- LaSc2BiO6 (space group R3): PBE (remark: doubtful: it includes the strain energy of another functional's geometry) energy of formation -2.85 eV per atom
- La2ZnMo3O10 (space group #119): PBE energy of formation -2.24 eV per atom
- HfSnS4 (space group #74): PBE energy of formation -0.92 eV per atom
- zinc-blende InP (space group F-43m): PBE energy of formation -0.24 eV per atom [lab value: formation enthalpy = -88.7 kJ/mol (298 K)]
- rutile TiO2: PBEsol (remark: doubtful: it includes the strain energy of another functional's geometry) energy of formation -3.13 eV per atom [lab value: formation enthalpy = -944 kJ/mol (rutile, 298 K)]
- Re2Co21B6 (space group #225): PBE energy of formation -0.19 eV per atom
- Ta2W2GeSi7 (space group #44): LDA (remark: doubtful: it includes the strain energy of another functional's geometry) energy of formation -0.41 eV per atom
- Ge4S5Te3 (space group #6): PBE+D3(BJ) energy of formation -0.18 eV per atom
- NaLi2F3 (space group #139): PBEsol (remark: doubtful: it includes the strain energy of another functional's geometry) energy of formation -2.81 eV per atom
- W3Mo5N8 (space group #12): PBE (remark: doubtful: the cells may differ in a second way, such as a distortion that only some of them made, so their differences needn't come from the stated change) energy of formation -0.34 eV per atom
- AlBP2 (space group #164): r2SCAN+rVV10 (remark: doubtful: it includes the strain energy of another functional's geometry) energy of formation 0.06 eV per atom
- HfV4N5 (space group #71): MACE-MPA-0 (machine-learned potential) energy of formation -1.18 eV per atom